With optB88-vdW, we obtain for HfV4Mo3 (space group P4/mmm) a density of states within about 0.2 eV of the Fermi level of 1.235 states/eV per atom.

With DFT-PBEsol, we obtain for Cu4 Fe1 In1 (space group #216) (remark: not the ground state) a density of states within about 0.2 eV of the Fermi level of 1.128 states/eV per atom, a spin polarisation near the Fermi level of -62.69 %, a shear modulus (Hill average) of 36.70 GPa, a Young's modulus (Hill average) of 101.2 GPa, an elastic constant C11 of 169.1 GPa and an elastic constant C12 of 124.6 GPa.

With r2SCAN+rVV10, we obtain for Ag4 B1 Ni2 Ti2 (space group #139) a density of states within about 0.2 eV of the Fermi level of 0.784 states/eV per atom, a spin polarisation near the Fermi level of 49.35 % and a largest spin moment on one atom of 1.444 μB.

Calculations on Al2 Pd1 (space group #189) with DFT (LDA) yield a density of states within about 0.2 eV of the Fermi level of 0.333 states/eV per atom and an energy relative to the Fm-3m structure of 29.58 meV/atom.

Calculations on Ag1 Pd1 Sn1 (space group #38) (on the lattice of AgInSn) with r2SCAN+SOC yield a density of states within about 0.2 eV of the Fermi level of 0.378 states/eV per atom and a mean Fermi velocity of 7.750 10⁵ m/s.

Calculations on cubic rhenium(VI) oxide (space group #221) (at 3 GPa) with HSEsol yield a density of states within about 0.2 eV of the Fermi level of 0.174 states/eV per atom and a mean Fermi velocity of 10.81 10⁵ m/s.

Calculations on Heusler TiNi2Ga with r2SCAN+rVV10 yield a density of states within about 0.2 eV of the Fermi level of 0.789 states/eV per atom and a mean Fermi velocity of 2.910 10⁵ m/s.

Calculations on CaMgAu2Si (space group I-4m2) (on the lattice of CaMgAu2Al) with HSEsol yield a density of states within about 0.2 eV of the Fermi level of 0.447 states/eV per atom.

Calculations on Hf4PtPd (space group P4/mmm) (+2.4% uniaxial strain along [001]) with rev-vdW-DF2 yield a density of states within about 0.2 eV of the Fermi level of 0.589 states/eV per atom and a uniaxial stress, positive in tension of 1.882 GPa.

Calculations on Mg1 Rh1 Zr2 (space group #99) (+1.5% uniaxial strain along [110]) with MS-B86bl yield a density of states within about 0.2 eV of the Fermi level of 0.498 states/eV per atom, a mean Fermi velocity of 3.941 10⁵ m/s, an energy relative to the unstrained cell of 1.644 meV/atom and a uniaxial stress, positive in tension of 1.905 GPa.

Calculations on Mo2 Ti2 V1 (space group #166) with r2SCAN+SOC yield a density of states within about 0.2 eV of the Fermi level of 1.234 states/eV per atom.

With OFR2, we obtain for Cu1 Ni7 (space group #225) a density of states within about 0.2 eV of the Fermi level of 1.235 states/eV per atom, a spin polarisation near the Fermi level of -72.78 % and a largest spin moment on one atom of 0.613 μB.

With DFT-PBEsol, we obtain for Au1 Co1 Cu1 (space group #156) (+2% biaxial strain in the (11-20) plane) a density of states within about 0.2 eV of the Fermi level of 0.970 states/eV per atom, a mean Fermi velocity of 3.364 10⁵ m/s, a spin polarisation near the Fermi level of -68.06 %, a largest spin moment on one atom of 1.756 μB, an energy relative to the unstrained cell of 8.406 meV/atom and a mean in-plane stress, positive in tension of 4.864 GPa.

Calculations on CrB-type scandium monosilicide (space group #63) with AM05 yield a density of states within about 0.2 eV of the Fermi level of 0.531 states/eV per atom and a mean Fermi velocity of 4.246 10⁵ m/s.

With WC, we obtain for Rh2 Ru1 Ti3 (space group #123) a density of states within about 0.2 eV of the Fermi level of 1.014 states/eV per atom.

With PBEsol+SOC, we obtain for Mo1 Ni1 O3 (space group #148) a density of states within about 0.2 eV of the Fermi level of 0.388 states/eV per atom, a largest spin moment on one atom of 1.091 μB and a largest orbital moment on one atom, in size of 0.102 μB.